[r2SCAN] B20 NiSi (P213): D(E) averaged from about 0.4 eV below to about 0.4 eV above E_F = 0.330 states/eV per atom